Computed values

Compound & Space group & Case & Functional & Remark & Result \\
\hline
FeNbB & P31m & neutral Fe vacancy, cell size N$_{atoms}$ = 27 & GGA-PBEsol & - & average DOS within approximately ±0.4 eV of the Fermi level 0.581 states/eV per atom; electron spin polarization in an energy window around E$_F$ -0.39 %; maximum site-projected spin moment 0.883 Bohr magnetons \\
Li2TiWO6 & R3 & neutral Li-on-Ti antisite, 40-atom cell, from the pure elements & GGA-PBEsol & doubtful: it includes the strain energy of another functional's geometry & energy of formation 10.06 eV \\